Simulation summary

| compound | case | functional | remark | result |
|---|---|---|---|---|
| single Co adatom on α-cristobalite SiO2(101) with 4.9 NH2 per nm² | unreacted with the surface | rev-vdW-DF2 | the same calculation in r2SCAN+rVV10 missed its lab check; the surface is metastable, as it has a lower form | binding energy against the free atom (positive if bound) 1.84 eV |
| In-Ga-O in the amorphous phase (In:Ga at. ratio 2:1) | O atom (bonded to 3 In; 3.42 Å from the defect) at an O vacancy holding one H (charge -1; as H on metal; the missing O was bonded to 2 In and 1 Ga; nearest metals Ga at 1.9 Å, In at 2.2 Å, In at 2.3 Å, In at 3.0 Å and In at 3.6 Å) | HSE06 on r2SCAN geometries | such values missed their lab check; a learned potential made the glass; it may ionize in a larger cell; metals trap two of the electrons, and in HSE06 such forms are almost never as stable as charge +1; includes a lasting rearrangement of the glass | quadrupole coupling C_Q of ¹⁷O 5.92 MHz |